Computed values

[r²SCAN+SOC] orthorhombic BaSrIr4Ge4 (Cmmm, no. 65): mean density of states in a window of roughly ±0.2 eV centred on EF = 0.259 states/eV per atom
[vdW-DF-C09] tetragonal Sn3Ge5 (P-4m2, no. 115), +0.75% biaxial strain in the (110) plane: mean density of states in a window of roughly ±0.2 eV centred on EF = 0.057 states/eV per atom
[DFT-HSE06] cubic NbPtNi4 (F-43m, no. 216): mean density of states in a window of roughly ±0.2 eV centred on EF = 0.486 states/eV per atom, arithmetic mean of the Voigt and Reuss shear moduli = 111.0 GPa, E_VRH = 290.0 GPa, elastic stiffness constant C11 = 388.3 GPa, elastic stiffness constant C12 = 180.8 GPa, elastic stiffness constant C44 = 116.1 GPa
[LAK] BaCu2Al (R-3m): mean density of states in a window of roughly ±0.2 eV centred on EF = 0.508 states/eV per atom, average Fermi velocity = 5.828 10⁵ m/s
[WC] orthorhombic PtPd (Pmmn, no. 59): mean density of states in a window of roughly ±0.2 eV centred on EF = 1.975 states/eV per atom, average Fermi velocity = 2.669 10⁵ m/s
[MS2] WSi2C3 (P3m1): mean density of states in a window of roughly ±0.2 eV centred on EF = 0.257 states/eV per atom
[revTPSS] RuNi (P4/nmm): mean density of states in a window of roughly ±0.2 eV centred on EF = 1.309 states/eV per atom, average Fermi velocity = 3.498 10⁵ m/s
[DFT-PBEsol] orthorhombic Ca2CuO3 (Immm, no. 71), +1.5% uniaxial strain along [001], other dimensions held: mean density of states in a window of roughly ±0.2 eV centred on EF = 0.120 states/eV per atom, ΔE vs. the undeformed cell = 2.251 meV/atom, tension-positive uniaxial stress = 3.863 GPa
[WC] tetragonal Mo2RuNi (I4/mmm, no. 139): mean density of states in a window of roughly ±0.2 eV centred on EF = 0.549 states/eV per atom, average Fermi velocity = 6.097 10⁵ m/s
[DFT-HSE06] orthorhombic YNiAl2 (Cmcm, no. 63) (remark: doubtful: the average over energy may be far from the value at the Fermi level itself, and can even change the other way): mean density of states in a window of roughly ±0.2 eV centred on EF = 0.333 states/eV per atom
[HSE12s+SOC] cubic Ba3InO (Pm-3m, no. 221): mean density of states in a window of roughly ±0.2 eV centred on EF = 0.875 states/eV per atom
[DFT-r2SCAN] monoclinic Sr2CuI6 (C2/m, no. 12): mean density of states in a window of roughly ±0.2 eV centred on EF = 0.351 states/eV per atom, spin polarisation near the Fermi level = -56.57 %, highest spin moment of any atom = 0.361 μB
[DFT-PBEsol] tetragonal MgYPtGe2 (I-4m2, no. 119): mean density of states in a window of roughly ±0.2 eV centred on EF = 0.196 states/eV per atom, arithmetic mean of the Voigt and Reuss shear moduli = 55.27 GPa, E_VRH = 141.5 GPa, elastic stiffness constant C11 = 163.5 GPa, elastic stiffness constant C12 = 74.51 GPa, elastic stiffness constant C13 = 75.90 GPa
[rVV10+SOC] MnFe2Pt3 (P2/m) (remark: not the ground state): mean density of states in a window of roughly ±0.2 eV centred on EF = 0.838 states/eV per atom, highest spin moment of any atom = 3.297 μB, largest orbital moment magnitude on any atom = 0.054 μB
[WC] orthorhombic V2Ni2PtPd (Pmm2, no. 25): mean density of states in a window of roughly ±0.2 eV centred on EF = 0.836 states/eV per atom
[OFR2] AlB2-type ScB2, -1.5% uniaxial strain along [0001]: mean density of states in a window of roughly ±0.2 eV centred on EF = 0.289 states/eV per atom, average Fermi velocity = 6.122 10⁵ m/s, ΔE vs. the undeformed cell = 2.821 meV/atom, tension-positive uniaxial stress = -5.731 GPa
[DFT (LDA)] Zr2InAl (P4/mmm), +1% biaxial strain in the (100) plane: mean density of states in a window of roughly ±0.2 eV centred on EF = 0.719 states/eV per atom, average Fermi velocity = 3.933 10⁵ m/s, ΔE vs. the undeformed cell = 2.448 meV/atom, mean in-plane stress σ∥ (positive = tensile) = 2.045 GPa
[MS-PBEl] orthorhombic Nb5Ni (Cmmm, no. 65), +2% biaxial strain in the (001) plane: mean density of states in a window of roughly ±0.2 eV centred on EF = 1.034 states/eV per atom
[DFT-PBEsol] CrB-type NbB, +4.5% shear strain between [001] and [010]: mean density of states in a window of roughly ±0.2 eV centred on EF = 0.239 states/eV per atom, average Fermi velocity = 5.945 10⁵ m/s, ΔE vs. the undeformed cell = 14.32 meV/atom, shearing stress = 9.022 GPa
[WC] monoclinic Y4In3GaSe2 (Pm, no. 6): mean density of states in a window of roughly ±0.2 eV centred on EF = 0.243 states/eV per atom
[DFT-r2SCAN] β-Sn (I41/amd, no. 141), +1.5% uniaxial strain along [110]: mean density of states in a window of roughly ±0.2 eV centred on EF = 0.448 states/eV per atom, average Fermi velocity = 13.28 10⁵ m/s, direction-averaged Drude plasma frequency = 8.996 eV, orientationally averaged ρλ figure of merit = 8.763 10⁻¹⁶ Ω m², ΔE vs. the undeformed cell = 1.284 meV/atom, tension-positive uniaxial stress = 0.887 GPa
[DFT-HSE06] NbTiSi2 (Amm2): mean density of states in a window of roughly ±0.2 eV centred on EF = 0.446 states/eV per atom, average Fermi velocity = 4.763 10⁵ m/s, arithmetic mean of the Voigt and Reuss shear moduli = 103.6 GPa, E_VRH = 261.5 GPa, νH = 0.262, aggregate compressional wave velocity VP = 7.642 km/s
[r²SCAN+D3(BJ)+SOC] orthorhombic Zr2Ti3VO2 (Imm2, no. 44), -3.6% uniaxial strain along [010], other dimensions held: mean density of states in a window of roughly ±0.2 eV centred on EF = 0.557 states/eV per atom, ΔE vs. the undeformed cell = 17.72 meV/atom, tension-positive uniaxial stress = -11.50 GPa
[MN15-L] trigonal Rh3PtGa2 (P-3m1, no. 164), on the lattice of Rh3NiGa2: mean density of states in a window of roughly ±0.2 eV centred on EF = 0.462 states/eV per atom